{"compound": "CdMgSTe", "space_group": "R3m", "method": "r²SCAN", "bulk modulus B [GPa]": 46}